Simulation summary

| Crystal | System | Method | Remark | NQCC C_Q for Ga-71 [MHz] |
|---|---|---|---|---|
| amorphous InGaZnO$_4$ generated with a cooling rate of 270 K/ps | Ga atom (bonded to 4 O; 3.62 Å from the defect) at an O vacancy holding one H (charge +1; as H on metal; the missing O was bonded to 2 In and 2 Ga; nearest metals Ga at 1.8 Å, In at 2.1 Å, Ga at 2.3 Å, In at 2.5 Å and In at 3.6 Å) | LAK on r2SCAN geometries | such values missed their lab check; a learned potential made the glass | 18.6 |